{"formula": "monoclinic TiInF4", "sg": "P21", "xc": "r2SCAN+U", "mass per unit volume [g/cm3]": 3.57, "formation energy ΔEcp relative to the most competing phases [meV atom⁻¹]": 35}
{"formula": "triclinic NiBiY2O6", "sg": "P1", "xc": "r2SCAN+U+rVV10", "mass per unit volume [g/cm3]": 6.60, "formation energy ΔEcp relative to the most competing phases [meV atom⁻¹]": 65}
{"formula": "rhombohedral As2S3", "sg": "R3c", "case": "NM calculation", "xc": "r2SCAN+rVV10", "mass per unit volume [g/cm3]": 3.17, "cohesion energy [eV/atom]": 3.22, "measured": "As2S3 (orpiment, P21/c): density = 3.4 g/cm³; As2S3 (phase not stated): cohesive energy = 3.32 eV per atom (heats of formation)"}
{"formula": "Hf3O4", "sg": "P-1", "xc": "DFT (r2SCAN)", "mass per unit volume [g/cm3]": 10.77, "formation energy ΔEcp relative to the most competing phases [meV atom⁻¹]": 61, "cohesion energy [eV/atom]": 7.56, "total density of states (TDOS) at EF [per eV per atom]": 0.07}
{"formula": "monoclinic AlLiHO", "sg": "Pm", "xc": "r2SCAN+rVV10", "mass per unit volume [g/cm3]": 1.80, "formation energy ΔEcp relative to the most competing phases [meV atom⁻¹]": 212, "cohesion energy [eV/atom]": 4.08}
{"formula": "trigonal PtY2Se5", "sg": "P-3m1", "xc": "r2SCAN+rVV10", "mass per unit volume [g/cm3]": 5.77, "formation energy ΔEcp relative to the most competing phases [meV atom⁻¹]": 143, "cohesion energy [eV/atom]": 4.93}
{"formula": "tetragonal V2O5P", "sg": "I41/amd", "xc": "r2SCAN+U", "mass per unit volume [g/cm3]": 3.92, "formation energy ΔEcp relative to the most competing phases [meV atom⁻¹]": -33, "total density of states (TDOS) at EF [per eV per atom]": 0.06}
{"formula": "tetragonal ZnPt4Pd6Co4", "sg": "I4/mmm", "xc": "DFT-PBEsol", "mass per unit volume [g/cm3]": 14.07, "formation energy ΔEcp relative to the most competing phases [meV atom⁻¹]": 41, "total density of states (TDOS) at EF [per eV per atom]": 0.95}